crystal	symmetry	lab value	functional	formation energy from the elements [eV atom⁻¹]
Tl2BaH2	No. 164	-	DFT-r2SCAN	-0.30
NaSrCu2P2	P-6m2	-	DFT-r2SCAN	-0.65
Pb2PdCs4H8	No. 164	-	DFT-r2SCAN	-0.24
PtLu2I2	No. 166	-	r2SCAN+rVV10	-1.35
Bi2Rh6Cs3As4	No. 139	-	DFT-r2SCAN	-0.60
Ga2SrSe4	No. 97	-	DFT-r2SCAN	-1.22
SbOBr	No. 57	-	r2SCAN+rVV10	-1.04
BaN2	P3121	BaN2 (C2/c): formation enthalpy = -0.593 eV/atom (298 K)	rev-vdW-DF2	-0.70
TiBaOF4	No. 5	-	DFT-r2SCAN	-3.83
Li2La3O6	Fmmm	-	DFT-r2SCAN	-2.99
GaVMn2	No. 225	-	DFT-r2SCAN	-0.31
RuMg3Sc2	No. 123	-	DFT-r2SCAN	-0.29
KGe2H	No. 186	-	DFT-r2SCAN	-0.16
TaSbO4	Pna21	-	DFT-r2SCAN	-2.42
Be4Ir4LaCa	No. 123	-	r2SCAN+rVV10	-0.57
KBiP2S6	P21	-	r2SCAN+rVV10	-0.64